Computed values

compound & system & functional & remark & result \\
\hline
gas-phase reaction CoF2 + H2 → CoHF + HF & - & ωB97M(2)//PBE0-D3(BJ) & not checked against measurements & reaction enthalpy at 298 K 102.5 kJ/mol \\
exchange reaction ScBr$_3$(g) + Al(CH$_3$)$_2$Cl(g) → ScBr$_2$Cl(g) + Al(CH$_3$)$_2$Br(g) & - & CCSD(T)//ωB97X-D3(BJ) & not checked against measurements & reaction enthalpy at 298 K 2.8 kJ/mol \\
the gas-phase reaction Rh(acac)(chd) + NH3 → Rh(NH2)(chd) + Hacac & acac: acetylacetonato, chd: 1,3-cyclohexadiene & ωB97M(2)//PBE0-D3(BJ) & not checked against measurements & reaction enthalpy at 298 K 142.8 kJ/mol \\
the gas-phase reaction WEt5 → WHEt4 + C2H4 & - & ωB97M-V//PBE0-D3(BJ) & not checked against measurements & reaction enthalpy at 298 K 83.1 kJ/mol; Gibbs energy of reaction at 298 K and 1 bar 38 kJ/mol; Gibbs energy of reaction at 500 K and 1 bar 5 kJ/mol; Gibbs energy of reaction at 700 K and 1 bar -27 kJ/mol \\